DFT results

With transition-state theory on HSE06-D3(BJ)//r2SCAN+rVV10 with a ωB97M-V cluster correction, we obtain for the reaction O-H* + O-Si(OH)3* → (O)2Si(OH)2* + H2O (condensation; following O-H* + SiCl4 → O-SiCl3* + HCl and then O-SiCl3* + H2O → O-SiCl2(OH)* + HCl and then O-SiCl2(OH)* + H2O → O-SiCl(OH)2* + HCl and then O-SiCl(OH)2* + H2O → O-Si(OH)3* + HCl; the grafted Si is bonded to one O of the surface) on amorphous SiO2 with 4.1 × 10¹⁴ OH groups/cm² (1.45 nm² supercell) (remark: not checked against measurements; one patch of a glass that a learned potential made; this method's largest rise lies between other states) a log₁₀[k(100 °C)/s⁻¹] for the barrier-crossing step of -2.6, a log₁₀[k(200 °C)/s⁻¹] for the barrier-crossing step of 0.4, a log₁₀[k(300 °C)/s⁻¹] for the barrier-crossing step of 2.4 and a log₁₀[k(400 °C)/s⁻¹] for the barrier-crossing step of 3.8.